Simulation summary

formula, space group, case, functional, result
trigonal Ir-Ag-Cu-Al compound Ir2AgCuAl6, "P3m1, No. 156", lattice parameters set to Ni2AgCuAl6 values, r2SCAN, average nearest-neighbor distance 2.437 Å; mean distance between the iridium site and the 11 closest atoms 2.619 Å
In5AuSb6, C222, on the lattice of In5GaSb6, r2SCAN, average nearest-neighbor distance 2.770 Å; mean distance between the gold site and the 4 closest atoms 2.679 Å
matlockite-type BaFCl, "P4/nmm, No. 129", lattice parameters set to BaFBr values, PBEsol, average nearest-neighbor distance 2.899 Å; mean distance between the chlorine site and the 9 closest atoms 3.379 Å
orthorhombic Mg2AsN3, "Cmc2_1, No. 36", [100]–[001] shear strain: +2.25%, HSE06, average nearest-neighbor distance 1.872 Å; shortest bond length from As to its first coordination sphere 1.754 Å; maximum distance from As to its first-shell neighbors 1.851 Å